Computed values

r2SCAN+rVV10 gives the reaction O-Hf(NEtMe)3* → O-Hf(NEtMe)(NMeCHMe)* + HNEtMe (hydrogen transfer between ligands; following O-H* + Hf(NEtMe)4 → O-Hf(NEtMe)3* + HNEtMe; the grafted Hf is bonded to one O and one OH of the surface) on α-cristobalite SiO2(101) with 4.9 single silanols per nm² (1.63 nm² cell) (remark: not checked against measurements) a barrier height of 1.42 eV.

HSE06-D3(BJ)//r2SCAN+rVV10 predicts that the reaction N-H* + Hf(NMe2)4 → N-Hf(NMe2)3* + HNMe2 (Hf(NMe2)4 = tetrakis(dimethylamido)hafnium) on β-Si3N4(0001) with 6.0 OH and 6.0 NH per nm² (1.50 nm² cell) (remark: r2SCAN+rVV10 missed its lab check on barriers; from a constrained structure, not a true saddle; the slab has a lower form) has an activation energy E$_{a}$ referenced to the adsorbed state of 0.70 eV and a transition-state energy relative to the separated reactants of -0.33 eV.

rev-vdW-DF2//r2SCAN+rVV10 predicts that the reaction Si-H* + Hf(NMe2)4 → Si-Hf(NMe2)3* + HNMe2 (Hf(NMe2)4 = tetrakis(dimethylamido)hafnium) on 4H-SiC(0001) surface with each outermost Si atom capped by a single H (0.98 nm² cell) (remark: r2SCAN+rVV10 missed its lab check on barriers; from a constrained structure, not a true saddle; on the hexagonally stacked one of this polytype's two terraces) has an activation energy E$_{a}$ referenced to the adsorbed state of 0.91 eV and a transition-state energy relative to the separated reactants of 0.35 eV.

HSE06-D3(BJ)//r2SCAN+rVV10 predicts that the reaction Si-H* + PH2(tBu) → Si-PH(tBu)* + H2 (PH2(tBu) = (tert-butyl)phosphine) on H/Si(100)-(2×1) at one H per dimer atom (1.18 nm² cell) (remark: r2SCAN+rVV10 missed its lab check on barriers) has an activation energy E$_{a}$ referenced to the adsorbed state of 1.86 eV and a transition-state energy relative to the separated reactants of 1.41 eV.

RPBE//r2SCAN+rVV10 gives the reaction WF6 → WF5* + F* (dissociative adsorption) on Ru(0001), with a quarter layer of O in hcp hollows (2×2) (1.01 nm² cell) (remark: r2SCAN+rVV10 missed its lab check on barriers; the saddle covers only part of the step) an activation barrier relative to an intermediate of 0.28 eV, a transition-state energy relative to the separated reactants of 0.37 eV, an activation energy of the reverse reaction of 0.03 eV and an energetic span δE, max(E$_{j}$ − E$_{i}$) with state j after state i of 0.54 eV.

ωB97M-V//r2SCAN+rVV10 predicts that the reaction GeH4(g) + Cl* → GeH3* + HCl(g) (exchange with a surface group; the two bonds swap partners) at a surface Ge atom next to Si on Cl-covered Si(001)-2×1 (2.36 nm² cell) (remark: not checked against measurements) has an E$_{a}$ (relative to the adsorbed state) of 1.60 eV, a transition-state energy relative to the separated reactants of 1.44 eV and a barrier for the back reaction of the adsorbed products of 1.33 eV.

RPBE//r2SCAN+rVV10 predicts that the etch step Cl2(g) → Cl (held as an anion, near the surface but with no covalent bond to it) + Cl (on the site's own Ge and its neighbour Ge), with the surface's Ge-Ge parted (the first reaction of Cl2 near the Ge-Ge back bond of (*Ge)2(*GeCl)GeCl) on germanium (100)-(2×1) with a single chlorine on each dimer atom (1.28 nm² cell) (remark: r2SCAN+rVV10 missed its lab check on barriers; another bond may react more easily; the saddle covers only part of the step) has an activation energy E$_{a}$, referenced to the adsorbed state of 0.84 eV, a transition-state energy relative to the separated reactants of 0.97 eV, an activation energy of the reverse reaction of 0.21 eV and a highest overall barrier between any state and a later state on the energy profile of 0.97 eV.

optB88-vdW//r2SCAN+rVV10 predicts that the reaction C3H9OSi* + H* → C3H10OSi at a full inhibitor layer of chlorotrimethylsilane (bound by SiMe3Cl + H* → SiC3H9* + HCl; 2.5 per nm²) on amorphous HfO$_{2}$ film surface with an areal OH density of 6.7/nm² (1.19 nm² cell) (remark: r2SCAN+rVV10 missed its lab check on layers' densities and losses; one patch of a glass that a learned potential made) has an activation energy E$_{a}$ of 0.74 eV, a reaction energy to the adsorbed products of 0.72 eV, a ΔE$_{r}$ (gaseous product desorbed) of 2.25 eV and an energy required to desorb the gaseous product of 1.53 eV.

optB88-vdW//r2SCAN+rVV10 predicts that the reaction O-H* + HfI4 → O-HfI3* + HI on amorphous TiO$_{2}$ film surface with an areal OH density of 4.1/nm² (1.46 nm² cell) (remark: r2SCAN+rVV10 missed its lab check on barriers; one patch of a glass that a learned potential made) has an activation energy E$_{a}$ referenced to the adsorbed state of 0.54 eV and a transition-state energy relative to the separated reactants of -1.56 eV.

r2SCAN+rVV10 predicts that the reaction Ru(tmm)(CO)3 → Ru(tmm)(CO)2* + CO* (Ru(tmm)(CO)3 = tricarbonyl(trimethylenemethane)ruthenium) at a full inhibitor layer of CF3COOH (bound by CF3COOH → C2O2F3* + ½ H2; 5.6 per nm²) on clean TiN(100) (1.78 nm² cell) (remark: not checked against measurements; from a constrained structure, not a true saddle; its electronic state is in doubt) has an activation energy E$_{a}$ referenced to the adsorbed state of 5.68 eV.

RPBE//r2SCAN+rVV10 predicts that the reaction F* + SiF3* → SiF4 (ligand's removal by a reducing agent's fragment; following SiF4 → SiF3* + F*; the grafted Si is bonded to three Mo of the surface) on Mo(110) clean surface (1.12 nm² cell) (remark: not checked against measurements; a higher saddle may lie on the way) has a barrier height of 0.73 eV, a barrier for the back reaction of the adsorbed products of 0.13 eV and an overall energy barrier including desorption (largest rise from any state to a later one) of 0.73 eV.

rev-vdW-DF2//r2SCAN+rVV10 gives the reaction H* + H* → H2(g) (recombinative desorption) at neighbouring atoms of two dimers in one row (Si-H and Si-H) on H-terminated Si(001)-(2×1) with one Sn atom in the nearest equivalent surface site not bonded to the reaction site (2.36 nm² cell) (remark: r2SCAN+rVV10 missed its lab check on barriers) a barrier height of 2.08 eV, a barrier for the back reaction of the adsorbed products of -0.08 eV and an overall energy barrier including desorption (largest rise from any state to a later one) of 2.24 eV.

optB88-vdW//r2SCAN+rVV10 predicts that the reaction C6H11O* + H* → C6H12O at a full inhibitor layer of 3-hexyne (bound by hexyne + H* → C6H11*; 2.7 per nm²) on amorphous MoO3 with 4.1 OH per nm² (a model of molybdenum's native oxide) (1.46 nm² cell) (remark: r2SCAN+rVV10 missed its lab check on layers' densities and losses; one patch of a glass that a learned potential made; the reference surface relaxed to a lower form) has an activation energy E$_{a}$ of 1.27 eV, a reaction energy to the adsorbed products of 0.81 eV, a ΔE$_{r}$ (gaseous product desorbed) of 2.89 eV and an energy required to desorb the gaseous product of 2.08 eV.

ωB97M-V//r2SCAN+rVV10 predicts that the reaction H(g) + H* → H2(g) (abstraction by a radical) at a surface C atom on H-covered diamond(001)-2×1 (1.01 nm² cell) (remark: r2SCAN+rVV10 missed its lab check on barriers) has an E$_{a}$ (relative to the adsorbed state) of 0.31 eV, a transition-state energy relative to the separated reactants of 0.39 eV, a barrier for the back reaction of the adsorbed products of 0.34 eV and an overall energy barrier including desorption (largest rise from any state to a later one) of 0.39 eV.

optB88-vdW//r2SCAN+rVV10 gives the reaction benzotriazole → C6H5N3* (with its ring open) on clean Cu(111) surface (0.88 nm² cell) (remark: r2SCAN+rVV10 missed its lab check on barriers) an activation energy E$_{a}$ referenced to the adsorbed state of 1.05 eV and a transition-state energy relative to the separated reactants of 0.18 eV.

HSE06-D3(BJ)//r2SCAN+rVV10 predicts that the reaction C2H5O* + H* → EtOH at a full inhibitor layer of ethanol (bound by EtOH + OH* → C2H5O* + H2O; 5.4 per nm²) on amorphous Al$_{2}$O$_{3}$ film surface with an areal OH density of 7.2/nm² (1.11 nm² cell) (remark: r2SCAN+rVV10 missed its lab check on layers' densities and losses; one patch of a glass that a learned potential made; the slab has a lower form) has an activation energy E$_{a}$ of 0.34 eV, a reaction energy to the adsorbed products of 0.13 eV, a ΔE$_{r}$ (gaseous product desorbed) of 0.94 eV and an energy required to desorb the gaseous product of 0.81 eV.